According to DFT-HSE06, ZrOSe (#198) has a theoretical direct band gap of 3.62 eV, a theoretical electronic band gap E_g with SOC included of 2.80 eV and a theoretical smallest direct gap including spin–orbit coupling (SOC) of 3.50 eV.

At the DFT-r2SCAN level, LaPaN2Te (#107) shows a theoretical direct band gap of 1.47 eV and a theoretical electronic band gap E_g with SOC included of 1.15 eV.

According to DFT-HSE06, C20H28CoNa2O26 (#2) has a theoretical direct band gap of 2.85 eV.

According to r2SCAN+rVV10, CuPdCl6 (C2/m) has a theoretical direct band gap of 0.31 eV.

According to DFT-HSE06, LiMnGe2O6 (#15) has a theoretical direct band gap of 3.56 eV.

According to DFT-HSE06, Np3O8F2 (#2) has a theoretical direct band gap of 3.38 eV.

According to DFT-HSE06, barium digermanate (#64) has a theoretical direct band gap of 3.91 eV and a theoretical electronic band gap E_g with SOC included of 3.91 eV.

According to DFT-HSE06, strontium magnesium protactinium nitride (SrMgPaN3) (#11) has a theoretical direct band gap of 3.17 eV, a theoretical electronic band gap E_g with SOC included of 2.87 eV and a theoretical smallest direct gap including spin–orbit coupling (SOC) of 2.93 eV.